Crystal; Symmetry; Functional; E_form [eV per atom]
CeMnO3; Pnma; r2SCAN+U; -3.00